Simulation summary

an O vacancy with added F near the interface of amorphous Al₂O₃ on monolayer WSe₂ (distance from interface 1 into the amorphous Al₂O₃: 1.7 Å) was studied in HSE06+D3(BJ) (remark: one site in one model; includes a wider rearrangement of the stack; not checked against measurements), where its binding energy (positive if bound) relative to interstitial F 4.1 Å into the amorphous Al2O3 (Fermi level at the CBM of monolayer WSe2) equals 0.86 eV.